Computed values

With r2SCAN+rVV10, we obtain for rhombohedral Sb (0001) on top of trigonal MgBr2 (0001), lattice match 2 a shortest nearest-neighbor distance across the interface of 3.80 angstrom and a potential step due to the interface dipole of 0.204 eV.

With r2SCAN+rVV10, we obtain for orthorhombic perovskite SrRuO3 (100) on top of cubic LaAlO3 (110) a shortest nearest-neighbor distance across the interface of 1.91 angstrom and a potential step due to the interface dipole of -0.187 eV.

With r2SCAN+rVV10, we obtain for tetragonal Zr5Te4 (110) on top of cubic NaBr (100) a shortest nearest-neighbor distance across the interface of 3.15 angstrom and a potential step due to the interface dipole of 0.549 eV.

With r2SCAN+rVV10, we obtain for hexagonal NiSb (10-11) on top of hexagonal LaSeF (10-10) a shortest nearest-neighbor distance across the interface of 2.05 angstrom and a potential step due to the interface dipole of 0.904 eV.

With r2SCAN+rVV10, we obtain for fcc Co (100) on top of cubic HgF2 (100) a shortest nearest-neighbor distance across the interface of 1.97 angstrom and a potential step due to the interface dipole of -3.01 eV.

With r2SCAN+rVV10, we obtain for orthorhombic perovskite LaCrO3 (110) on top of hexagonal WSe2 (0001) a shortest nearest-neighbor distance across the interface of 3.17 angstrom and a potential step due to the interface dipole of -0.215 eV.

Calculations on Pm-3m MgAg(110) on P-6m2 GaSe(0001) with r2SCAN+rVV10 yield a shortest nearest-neighbor distance across the interface of 2.84 angstrom and a potential step due to the interface dipole of 0.309 eV.

Calculations on face-centered cubic Pd (110) on top of cubic CaS (100), lattice match 2 with r2SCAN+rVV10 yield a shortest nearest-neighbor distance across the interface of 2.31 angstrom and a potential step due to the interface dipole of 1.49 eV.

With r2SCAN+rVV10, we obtain for delafossite PtCoO2 (0001) on top of cubic Si (111) a shortest nearest-neighbor distance across the interface of 2.24 angstrom and a potential step due to the interface dipole of 0.515 eV.

Calculations on cubic ScAl3 (111) on top of rhombohedral InF3 (01-12) with r2SCAN+rVV10 yield a shortest nearest-neighbor distance across the interface of 1.83 angstrom and a potential step due to the interface dipole of -0.0555 eV.

With r2SCAN+rVV10, we obtain for cubic CoSi2 (111) on top of trigonal CaMg2Bi2 (0001) a shortest nearest-neighbor distance across the interface of 2.59 angstrom and a potential step due to the interface dipole of 1.55 eV.

Calculations on face-centered cubic Ag (111) on top of tetragonal Dy2O2Te (103) with r2SCAN+rVV10 yield a shortest nearest-neighbor distance across the interface of 2.36 angstrom and a potential step due to the interface dipole of 0.945 eV.